| crystal | symmetry | system | theory | result |
|---|---|---|---|---|
| cubic ordered Ta3Sn0.5Ge0.5 | Pm-3 | treated as non-magnetic | r2SCAN | D_calc 14.88 g/cm^3; atomization energy per atom 6.98 eV per atom; D(E_F) 1.23 per eV per atom |
| Ra2PdTeO6 | Fm-3m | - | r2SCAN | formation enthalpy -1.8 eV per atom |
| orthorhombic LiAlSeBr2 | C222_1 | - | G0W0 with the Bethe-Salpeter equation (from r2SCAN) | calculated optical band gap (G0W0-BSE) 5.32 eV; energy of the lowest-lying direct excitonic state at the G₀W₀+BSE level 5.37 eV; calculated E_b of the optical-gap exciton 0.76 eV |
| Fe2F5 | C2/c | - | r2SCAN+U | D_calc 3.84 g/cm^3; ΔE vs. competing phases 35 meV/atom |